Simulation summary

r²SCAN+SOC predicts that W₄B₃ (space group No. 12) has a density of states within about 0.2 eV of the Fermi energy of 0.425 states/eV per atom.
DFT-r2SCAN predicts that the neutral Pt vacancy (site 2 of 2) in Ru₅Pt₃ (space group No. 35) (simulation box of 32 atoms) has a density of states within about 0.4 eV of the Fermi energy of 1.128 states/eV per atom.